DFT results

formula & symmetry & system & functional & remark & result \\
\hline
SnGeO4 & Pmn21 & -1% biaxial strain in the (010) plane & PET-OMat-S (machine-learned potential) & - & strain energy 2.265 meV/atom; mean in-plane stress σ_∥ (positive = tensile) -3.198 GPa \\
Ba2SrTi3O9 & Cm & -1% biaxial strain in the (001) plane & PBE+U & doubtful & hole conductivity effective mass (directional harmonic mean) 1.164 m₀; strain energy 2.971 meV/atom; mean in-plane stress σ_∥ (positive = tensile) -3.719 GPa \\
In5AlP6 & Cm & -2% uniaxial strain along [001] & PBEsol & - & hole conductivity effective mass (directional harmonic mean) 0.173 m₀; strain energy 2.938 meV/atom; uniaxial stress σ (positive in tension) -1.916 GPa \\
Rh6B2Sn5 & P-62m & +0.8% uniaxial strain along [11-20] & PBEsol & - & DOS within ~0.4 eV of E_F 0.308 states/eV per atom; strain energy 0.580 meV/atom; uniaxial stress σ (positive in tension) 1.581 GPa \\
BiAlSb2Te6 & R3m & - & r²SCAN+D3(BJ) & - & formation energy -0.22 eV/atom \\
ScTaO4 & Cmmm & - & MACE-MPA-0+D3(BJ) (machine-learned potential) & - & bulk modulus 198 GPa \\
HfTaNb2N4 & P2/m & - & PET-OMat-S (machine-learned potential) & - & cell volume per atom 11.2 Å3/atom \\
In3GaSe4 & Cmmm & +3% uniaxial strain along [001] & r²SCAN & - & DOS within ~0.2 eV of E_F 0.356 states/eV per atom; uniaxial stress σ (positive in tension) 1.227 GPa \\